DFT results

compound  space group  system  functional  remark  result
Ni5As2  C2/c, no. 15  -  mBEEF  -  density of states within about 0.4 eV of the Fermi energy 0.622 states/eV per atom
Ru3FeGa2  P4/mmm, no. 123  cobalt substitutional on iron (Co(Fe)), 1 in every 4 substituted  r2SCAN  doubtful: the cells may be in different spin or electronic states, so their differences needn't come from the stated change  density of states within about 0.4 eV of the Fermi energy 0.755 states/eV per atom; electron spin polarization in an energy window around EF -10.76 %; total spin magnetic moment of the cell 2.46 Bohr magnetons
orthorhombic LaTiO3  Pnma  Bi substituting for Ti, 1 in 8  HSE06  -  density of states within about 0.4 eV of the Fermi energy 0.275 states/eV per atom
YSc3Sb4  Cmmm, no. 65  calcium substitutional on scandium (Ca(Sc)) (site 1 of 2), 1 in every 12 substituted  WC  -  density of states within about 0.4 eV of the Fermi energy 0.212 states/eV per atom
NbCo2  Fd-3m  -  MS-B86bl  -  density of states within about 0.4 eV of the Fermi energy 1.403 states/eV per atom
Sc8SnSb5  I-4, no. 82  neutral nitrogen in an interstitial position (N(i)), supercell size: 28 atoms  r2SCAN  -  density of states within about 0.4 eV of the Fermi energy 0.806 states/eV per atom
LaPt3Al2  Cmcm, no. 63  -  r2SCAN+SOC  -  density of states within about 0.4 eV of the Fermi energy 0.445 states/eV per atom
Mg2TiSn  P4/mmm  neutral Ti-on-Mg antisite, 32-atom cell  r2SCAN  -  density of states within about 0.4 eV of the Fermi energy 0.638 states/eV per atom
Sr3ZrAl2O9  P-3m1, no. 164  neutral oxygen monovacancy (V(O)) (next to 1 Al and 1 Zr), supercell size: 45 atoms  r2SCAN  -  density of states within about 0.4 eV of the Fermi energy 0.434 states/eV per atom
Mn2Ni3  C2/m  -  r2SCAN  doubtful: the cells may be in different spin or electronic states, so their differences needn't come from the stated change  density of states within about 0.4 eV of the Fermi energy 1.151 states/eV per atom; electron spin polarization in an energy window around EF -18.50 %
Mg3RhAl3Si2  P31m  neutral Mg-on-Al antisite, 54-atom cell  TM  -  density of states within about 0.4 eV of the Fermi energy 0.330 states/eV per atom
NbRh  P4/mmm  Sb substituting for Rh, 1 in 16  HSE06  -  density of states within about 0.4 eV of the Fermi energy 0.601 states/eV per atom